crystal	space group	functional	calculated density [g/cm^3]	mean nearest-neighbour (NN) spacing [Å]	cell parameter a [Å]	cell length b [Å]	c [Å]	average of the 12 shortest interatomic distances from the In site [Å]
InCu	Pmma, orthorhombic	r2SCAN	8.626	2.701	4.359	3.143	5.013	2.935